Formula & Case & Method & Remark & Result \\
\hline
amorphous mixed oxide of indium, gallium and zinc in the atomic proportions 3:2:1 & O atom (bonded to 3 In and 1 Ga; 3.66 Å from the defect) at an O vacancy (charge +2; the missing O was bonded to 2 In, 1 Ga and 1 Zn; nearest metals In at 2.5 Å, Zn at 2.5 Å, In at 2.6 Å, Ga at 3.1 Å and Ga at 3.1 Å) & HSE06 on r²SCAN geometries & such values missed their lab check; a learned potential made the glass & ¹⁷O quadrupolar coupling constant C_Q -2.06 MHz \\
amorphous In-Ga-Zn oxide (In:Ga:Zn = 1:3:6) & O atom (bonded to 1 Ga and 3 Zn; 2.83 Å from the defect) at interstitial H (charge +1; as a hydroxyl; nearest metals Zn at 2.2 Å, Zn at 2.4 Å, Ga at 2.4 Å, In at 2.7 Å and Zn at 2.8 Å) & DFT-r2SCAN & such values missed their lab check; a learned potential made the glass & ¹⁷O quadrupolar coupling constant C_Q -2.66 MHz; quadrupolar asymmetry parameter η$_Q$ 0.34 \\